Simulation summary

| Compound | Space group | Case | Functional | Remark | Result |
|---|---|---|---|---|---|
| Ni₂Cu₄₉Ge₆(001) | C2/m, No. 12 | - | r2SCAN meta-GGA | on the second side of (001), next to Cu | r2SCAN E_act for H₂O_ads dissociation 1.04 eV; r2SCAN H₂O(g) dissociative chemisorption barrier 0.56 eV; E_ads(dissociated H₂O, adjacent fragments, r2SCAN) -0.28 eV; transition-state (TS) energy for H₂O splitting at the r2SCAN level 0.56 eV |
| Re₃Ge₇(010) | Cmcm, No. 63 | - | r2SCAN meta-GGA | on (010), nearest to Ge | r2SCAN E_act for H₂O_ads dissociation 0.52 eV; r2SCAN H₂O(g) dissociative chemisorption barrier 0.30 eV; E_ads(dissociated H₂O, adjacent fragments, r2SCAN) -0.91 eV; transition-state (TS) energy for H₂O splitting at the r2SCAN level 0.3 eV |
| LiPt₄CuZnAl(112) | P4/mmm, No. 123 | - | r2SCAN meta-GGA | on (112), O next to Al, H to Pt | r2SCAN E_act for H₂O_ads dissociation 0.45 eV; transition-state (TS) energy for H₂O splitting at the r2SCAN level -0.19 eV |
| orthorhombic IrSi(011) | - | - | r2SCAN meta-GGA | on (011), O next to Si, H to Ir | r2SCAN E_act for H₂O_ads dissociation 0.19 eV; transition-state (TS) energy for H₂O splitting at the r2SCAN level -0.53 eV; E_ads(dissociated H₂O, adjacent fragments, r2SCAN) -1.90 eV |
| Mg₂Ni₂₁B₆(111) | Fm3̄m, No. 225 | - | r2SCAN meta-GGA | on the first side of (111), nearest to B and Mg | r2SCAN E_act for H₂O_ads dissociation 0.93 eV; transition-state (TS) energy for H₂O splitting at the r2SCAN level -0.07 eV; E_ads(dissociated H₂O, adjacent fragments, r2SCAN) -0.55 eV |
| ScIr2Si2 | I4/mmm | (001) surface | r2SCAN meta-GGA | on (001), O next to Sc, H to Sc and Si | r2SCAN E_act for H₂O_ads dissociation 0.30 eV; E_ads(dissociated H₂O, adjacent fragments, r2SCAN) -2.02 eV; transition-state (TS) energy for H₂O splitting at the r2SCAN level -0.75 eV |
| Co₂Ni₂Pt₅(301) | P4/mmm, No. 123 | - | r2SCAN meta-GGA | on (301), O next to Ni, H to Pt | r2SCAN E_act for H₂O_ads dissociation 0.84 eV; r2SCAN H₂O(g) dissociative chemisorption barrier 0.24 eV; transition-state (TS) energy for H₂O splitting at the r2SCAN level 0.24 eV |
| MgCdZn₃O₅(100) | Pna2₁, No. 33 | - | r2SCAN meta-GGA | on (100), O next to Zn, H to O | r2SCAN E_act for H₂O_ads dissociation 0.03 eV; transition-state (TS) energy for H₂O splitting at the r2SCAN level -1.08 eV; E_ads(dissociated H₂O, adjacent fragments, r2SCAN) -1.22 eV |